[hybrid DFT (HSE06)] BaMgAlSn2 (space group I-4m2, tetragonal), +1.5% shear strain between [001] and [100] (remark: without LO-TO splitting): highest-frequency Γ mode without LO–TO splitting = 245 1/cm